Computed values

r2SCAN gives Al substituting for Zn (next to 4 S) in Zn2SSe [P-4m2] (1 in 16) a cell length a of 3.937 Å, a unit cell dimension c of 11.04 Å, a doped-site bond distance d_avg, averaged over the 4 nearest neighbours of 2.297 Å and a relative change in volume per atom of 1.431 %.

r2SCAN gives the Bi_{Si} defect (next to 1 Mo, 2 Nb, 9 Si and 2 Ti) in TiNb2MoSi8 [C222, No. 21] (6.25% Bi doping) a cell length a of 8.504 Å, a b-axis length of 8.702 Å, a unit cell dimension c of 4.791 Å, a doped-site bond distance d_avg, averaged over the 14 nearest neighbours of 2.952 Å and a relative change in volume per atom of 4.318 %.